First-principles data

1. orthorhombic Au2ZnAl6 [Immm, No. 71]: r2SCAN average interband dielectric loss factor ε″ over the 800–2500 nm band 14
2. triclinic C16H26O2S2 [P-1, No. 2]: HSE06 theoretical smallest direct gap 4.66 eV, theoretical electronic band gap E_g with SOC included 4.64 eV
3. orthorhombic AuIn2Te [Pmn2_1, No. 31]: r2SCAN+rVV10 theoretical bandgap energy 0.00 eV
4. trigonal PbTmInCl6 [P-31c, No. 163]: r2SCAN+rVV10 hole effective mass m_h* in the (001) plane 1.7 m0, hole effective mass along the c axis 14 m0
5. monoclinic Rh3PtSn4 [Pm, No. 6]: r2SCAN width of the hyperbolic frequency range 0.00 eV, average interband dielectric loss factor ε″ over the 800–2500 nm band 24
6. orthorhombic BaSrGaGe [Amm2, No. 38]: r2SCAN unscreened Drude plasma energy 1.99 eV, smallest principal value of unscreened ħω_p 0.73 eV, energy of the lowest-lying plasmon 10.78 eV, solar absorptivity of the opaque material 57 %, visible light transmission (VLT) through a 10 nm film 30 %, width of the hyperbolic frequency range 0.18 eV
7. monoclinic SrLa2RhO6 [P2_1/c, No. 14]: r2SCAN effective density of states in the valence band at 300 K 4.9e+19 per cm³, energy separation to the next valence band of the same spin 0.03 eV, energy distance to the opposite-spin VBM 0.24 eV
8. ScHf3Pd4 [Pm]: r2SCAN resistivity–mean free path product along the worst axis 22.6 ×10⁻¹⁶ Ω m²